DFT results

Compound  Symmetry  Theory  Remark  Result
KLuO2  R-3m  r²SCANh  -  εs 12.7
Sc₄RhIn  F4̄3m, #216  r2SCAN meta-GGA  the magnetic order is undecided  largest atomic magnetic moment 0.06 Bohr magnetons; saturation magnetic polarisation Js 0.04 T; magnitude of the spin polarization at the Fermi level 33 %
ordered Mg₀.₇₅Zn₀.₂₅O  Pm3̄m, #221  HSE06 hybrid DFT  -  theoretical minimum vertical gap between the valence and conduction bands 5.29 eV; mass density 4.46 g/cm³; energy above the convex hull of competing phases 30 meV atom⁻¹
KNa₂BaFeTi₃Si₄O₁₈  P1, #1  r²SCAN+U  -  atomic volume 12.7 Å³/atom
In₂TiF₆  P3̄m1, #164  r²SCAN+rVV10, harmonic  -  minimum optical phonon frequency at q = 0 (r2SCAN, imaginary given as negative) -35 cm^-1; highest zone-centre mode frequency from r²SCAN, neglecting LO–TO splitting 609 cm^-1; softest cell-doubling zone-boundary phonon in r2SCAN (imaginary frequencies given as negative) -38 cm^-1; most negative vibrational frequency with the r2SCAN meta-GGA (0 if all frequencies are real) -38 cm^-1; maximum phonon energy ħω_max (r²SCAN) 670 cm^-1
delafossite CuGaO₂  R3̄m, #166  r²SCAN+U  -  thermal-conductivity-weighted median phonon mean free path Λ50 at 300 K (Boltzmann transport, r2SCAN with Hubbard U) 138.1 nm; four-phonon scattering fraction for heat-carrying modes at 300 K from the Boltzmann transport equation with r2SCAN+U 12.0 %
ZrTi₂O  Cc, #9  r2SCAN meta-GGA  -  E_form -1.47 eV per atom
GaAlSeS₂  Cc, #9  r2SCAN meta-GGA  -  atomic volume 23.0 Å³/atom
GeO2  Pa-3  HSE06, with r²SCAN's spin-orbit correction  -  theoretical photodiode Eg 3.14 eV
LaYO₂(O₂)  Cm, #8  HSE06 hybrid DFT  -  theoretical minimum vertical gap between the valence and conduction bands 5.59 eV; theoretical band gap in the presence of spin-orbit coupling 5.51 eV
BaAg₂GeS₄  P3₁21, #152  Boltzmann equation in r²SCAN  -  average frequency-normalised phonon linewidth at 300 K (Boltzmann transport, r2SCAN) 8.64 %
HgSn₂As₂  R3̄m, #166  r²SCAN+rVV10  -  mass density 7.92 g/cm³; energy above the convex hull of competing phases 60 meV atom⁻¹; E_coh 2.77 eV per atom; DOS at EF 0.32 per eV per atom